crystal & space group & case & theory & ionization potential [eV] \\
\hline
tetragonal BPSe₄ & No. 82 & (100)-oriented surface, 8.4 Å slab & r2SCAN+rVV10 & 5.54 \\
AgBS₂ & - & (001) thin film, ca. 9 Å thick, in the ordered crystal's own setting & TASK & 6.17 \\
InSiTe3 & P-31m & sheet, 1 layer & HSE06+D3 & 5.69 \\
BeH2 & I-42d & (110) surface, 13.9 Å film & PBEsol+D3 & 7.33 \\
trigonal Pb₂SnSTe₂ & No. 156 & (112̄0)-oriented surface, 6.6 Å slab & DFT-HSE06 & 4.80 \\
hexagonal Sn & No. 194 & (0001)-oriented surface, film thickness: 3.8 Å, termination: H & WC & 4.90 \\
tetragonal ordered Mg₀.₂Cd₀.₈O & No. 87 & (001)-oriented surface, 4.6 Å slab & DFT-PBEsol & 4.99 \\
rhombohedral CdInSbS & No. 160 & (112̄0)-oriented surface, 4.4 Å slab & HSEsol & 5.82 \\
SnTe & Pnma & sheet, 3 layers & rVV10 & 4.37 \\
PrAlO3 & R-3c & (11-20) surface, 5.3 Å film & DFT-PBEsol & 3.38 \\
tetragonal VMoTaO₆ & No. 113 & (101)-oriented surface, 8.3 Å slab & WC & 4.66 \\
MgCdZnSe3 & P63mc & (10-10) surface, 7.2 Å film & DFT (LDA) & 6.04 \\
trigonal Ba₂SrS₃ & No. 164 & (101̄0)-oriented surface, 3.8 Å slab & DFT (LDA) & 3.72 \\
ordered Cd₀.₅Hg₀.₅Te & - & freestanding sheet & HSEsol & 6.03 \\
tetragonal NaAlSe₂ & No. 122 & (110)-oriented surface, 11.7 Å slab & revTPSS & 5.65 \\
KInSbH & R3m & (11-20) surface, 11.3 Å film & DFT-PBEsol & 3.95 \\